Calculated properties

Crystal & Case & Theory & Remark & Piezoelectric constant d31 [pm/V] & Piezoelectric constant d32 [pm/V] & Piezoelectric constant d15 [pm/V] & Piezoelectric constant d24 [pm/V] \\
\hline
Y–Ge co-doped polar o-phase Hf$_{0.5}$Zr$_{0.5}$O$_2$ (Pca2_1) with Y on 12.5% and Ge on 6.25% of cation sites, compensated by vacancies on 3.12% of O sites & no applied stress, random alloy modelled by one Hf$_{13}$Zr$_{13}$Y$_4$Ge$_2$O$_{62}$ SQS, single-domain, axis convention: 1 the longest axis, 3 parallel to P on the fluorite-referenced branch & HSE06 hybrid DFT & not checked against measurements & -2.7 & -1.2 & 0.1 & 10.8 \\
polar Pca2₁ phase of Hf$_{0.5}$Zr$_{0.5}$O$_2$ with 18.8 cat.% Y and compensating vacancies on 4.69% of O sites & no applied stress, random alloy modelled by one Hf$_{13}$Zr$_{13}$Y$_6$O$_{61}$ SQS, single-domain, axis convention: 1 the longest axis, 3 parallel to P on the fluorite-referenced branch & DFT-LDA & not checked against measurements; the polar phase is strongly distorted; a more distorted form of the stress-free polar phase is lower & 10.6 & -3.6 & 2.9 & 14.2 \\
Pca2₁ Hf$_{0.5}$Zr$_{0.5}$O$_2$ with Al on 12.5% and Nb on 12.5% of the cation sites & no applied stress, random alloy modelled by one Hf$_{12}$Zr$_{12}$Al$_4$Nb$_4$O$_{64}$ SQS, single-domain, axis convention: 1 the longest axis, 3 parallel to P on the fluorite-referenced branch & DFT-LDA & not checked against measurements; uncertain, as one strain is very soft & -5.8 & -1.7 & -3.8 & 15.2 \\
Al–Si co-doped polar o-phase Hf$_{0.5}$Zr$_{0.5}$O$_2$ (Pca2_1) with Al on 12.5% and Si on 6.25% of cation sites, compensated by vacancies on 3.12% of O sites & no applied stress, random alloy modelled by one Hf$_{13}$Zr$_{13}$Al$_4$Si$_2$O$_{62}$ SQS, single-domain, axis convention: 1 the longest axis, 3 parallel to P on the fluorite-referenced branch & HSE06 hybrid DFT & not checked against measurements; the polar phase is strongly distorted; uncertain, as one strain is very soft & -8.4 & -0.7 & -25.9 & 11.9 \\